Calculated properties

(2-1-12) Mg2Zr7C3N6 surface in P-31m, no. 162; PBEsol; surface energy per unit area: 1.49 J m⁻²